DFT results

Within r²SCAN, a single F atom inserted into amorphous Mo2C (in one cell, at the highest saddle of the easiest endless path, with nearby atoms Mo 2.04, Mo 2.06, Mo 2.24, Mo 2.36, Mo 2.49 Å away) (remark: a learned potential made the glass) is found to have a Bader effective charge of F of -0.81 e, an approximate partial volume of F of 10.4 Å^3 and a largest single-atom displacement in the host matrix (species: Mo) of 0.71 angstrom. Within r2SCAN on r2SCAN+rVV10 geometries, an F atom (bonded to W, and to Si of the surface) of intact adsorbed WF6 on amorphous Si3N4 with 4.3 NH2 and 4.3 NH per nm² (coverage 0.86 per nm²) (remark: one small patch, and a learned potential made the glass; the surface is metastable, as it has a lower form; partly dissociated, with a bond stretched by over 18%) is found to have a ground-state QTAIM charge of F of -0.80 e, a Bader charge on core-ionised F, counting the hole's positive charge of -0.06 e and a Bader electrons gained by the adsorbate upon core-hole creation (overestimates the charge transfer) of 0.19. An F atom (bonded to Si, and to Al of the surface; one of 2 alike) of intact adsorbed SiF4 on clean RuAl(110) (coverage 1.00 per nm²) was studied in r2SCAN on r2SCAN+rVV10 geometries (remark: partly dissociated, with a bond stretched by over 18%; at best metastable, as a reacted form is lower), where its ground-state QTAIM charge of F equals -0.91 e, its Bader charge on core-ionised F, counting the hole's positive charge equals -0.14 e and its Bader electrons gained by the adsorbate upon core-hole creation (overestimates the charge transfer) equals 0.50. Within r2SCAN on r2SCAN+rVV10 geometries, an F atom (bonded to C) of intact adsorbed CH2F2 on amorphous Al2O3 with a surface OH density of 7.2 nm⁻² (coverage 0.90 per nm²) (remark: one small patch, and a learned potential made the glass; the surface is metastable, as it has a lower form) is found to have a ground-state QTAIM charge of F of -0.67 e, a Bader charge on core-ionised F, counting the hole's positive charge of 0.08 e and a Bader electrons gained by the adsorbate upon core-hole creation (overestimates the charge transfer) of 0.07.